{"compound": "Sn2PtS6", "space_group": "C2/m", "system": "sheet, 1 layer", "method": "HSE06+D3", "computed Eg^dir [eV]": 2.915, "directionally averaged hole effective mass (harmonic mean) [m₀]": 0.528}
{"compound": "MnFe8Pt3", "space_group": "P2/m", "system": "Pb incorporated on the Pt sublattice (Pb_Pt) (next to 11 Fe and 1 Mn), 1 out of 6", "method": "PBEsol", "remark": "not the ground state", "a-axis length [Å]": 5.185, "b [Å]": 3.784, "cell length c [Å]": 8.203, "average distance from the impurity site to the 12 nearest atoms [Å]": 2.675, "relative change in volume per atom [%]": 1.836}